First-principles data

HSEsol predicts that Pd3ZrGe2 in Pmc2_1, orthorhombic has an average DOS within approximately ±0.4 eV of the Fermi level of 0.420 states/eV per atom. DFT (r2SCAN) gives substitutional Cd on the Mg site (Cd(Mg)) in Zn8LaMg4 in C2/m, monoclinic (1/8 substitution) an average DOS within approximately ±0.4 eV of the Fermi level of 0.267 states/eV per atom.